## C₁₄H₁₂N₆S₂ [P1̄, triclinic]
r2SCAN+rVV10 results
V/N: 10.3 Å³ per atom